First-principles data

* Si(111):H (1 H per top Si) + 1.7 HCl/nm², recoil ejection of Cl from the surface, 1.15 nm² slab at 0 K, Cl launched at 4.911 eV along the outward normal from 0.26 Å below the top atom, 1 bond to substrate Si, single run: r²SCAN molecular dynamics magnetic moment within the Cl's atomic spheres (at 10.28 fs) 0.00 μB, magnetic moment within the Cl's atomic spheres (at 22.83 fs) 0.00 μB, magnetic moment within the Cl's atomic spheres (at 38.23 fs) 0.00 μB, magnetic moment within the Cl's atomic spheres (at 55.83 fs) 0.36 μB, magnetic moment within the Cl's atomic spheres (at 80.03 fs) 0.45 μB